{"compound": "model SiOCH: methylated a-SiO2, 2.8 Si-CH3 nm⁻², 1.4 OH nm⁻²", "system": "reaction Ru(chd)(CO)3 → Ru(chd)(CO)2* + CO (Ru(chd)(CO)3 = tricarbonyl(1,3-cyclohexadiene)ruthenium) at a full inhibitor layer of acetic acid (bound by AcOH + OH* → C2H3O2* + H2O; 0.7 per nm²), 1.45 nm² supercell, gas pressure 10 Pa", "method": "transition-state theory on optB88-vdW//r2SCAN+rVV10", "remark": "not checked against measurements; one patch of a glass that a learned potential made; the slab may have a lower form; with estimated vibrations", "Arrhenius activation energy for product desorption into the gas phase at 250 °C [eV]": 0.30, "log10 k in s⁻¹ for the product desorption step at 250 °C": 11.8}